## actinium copper oxide Ac2Cu2O5 (C2/m), (110) surface, film thickness 7.8 Å
HISS results
E_vac − E_VBM: 4.48 eV

## ordered Zr0.75Ti0.25Se2 (R-3m), two-dimensional (2D) nanosheet, 2-layer-thick film
rev-vdW-DF2 results
E_vac − E_VBM: 5.61 eV

## cadmium sulfide CdS (Pmmn), (010) surface, film thickness 19.1 Å
DFT-HSE06 results
E_vac − E_VBM: 6.52 eV
experiment: CdS (P63mc): ionisation energy = 7.21 eV

## Fr2NbSeBr5 (I4mm), (100) surface, 3.8 Å film
DFT-HSE06 results
E_vac − E_VBM: 6.59 eV

## BaSe2S (P-421m), (100) surface, 10.6 Å film
DFT-HSE06 results
E_vac − E_VBM: 5.56 eV

## strontium gallium oxide Sr3Ga2O6 (I4/mmm), (101) surface, film thickness 11.3 Å
DFT-r2SCAN results
E_vac − E_VBM: 4.97 eV

## MgCdHgTe3 (Cm), (010) surface, 4.6 Å film
SCAN+rVV10 results
E_vac − E_VBM: 5.61 eV

## (110)-oriented As1 Bi1 In2 surface (I-42d), film thickness 4.6 Å
sX-LDA results
E_vac − E_VBM: 5.08 eV

## (100)-oriented Ga2 Ge1 Mg1 O6 surface (C2/c), film thickness 8.3 Å
r²SCAN+D3(BJ) results
E_vac − E_VBM: 7.73 eV

## W2S3Te (P2/m), sheet, 1 layer
rev-vdW-DF2 results
remark: doubtful
E_vac − E_VBM: 4.83 eV

## cesium lanthanum silver iodide Cs2LaAgI6, (10-10)-oriented film, ≈7 Å thick, I → Cl substitution at the outermost I sites
PBEsol+D3(BJ) results
E_vac − E_VBM: 5.07 eV

## (10-10)-oriented Pb3 S2 Se4 Sn3 surface (P-3m1), film thickness 10.9 Å
optB86b-vdW results
E_vac − E_VBM: 4.77 eV

## aluminum niobium oxide AlNbO4 (P21212), (010) surface, film thickness 4.9 Å
DFT-r2SCAN results
E_vac − E_VBM: 6.79 eV

## bismuth gallium oxide BiGaO3 (P21/c), (001) surface, film thickness 7.5 Å
DFT-HSE06 results
E_vac − E_VBM: 6.50 eV

## CuSbTe (Pnma), (100) surface, 12.8 Å film
DFT-HSE06 results
E_vac − E_VBM: 4.57 eV

## lithium gold hydride LiAuH2 (R-3m), (11-20) surface, film thickness 11.0 Å
DFT-HSE06 results
E_vac − E_VBM: 5.21 eV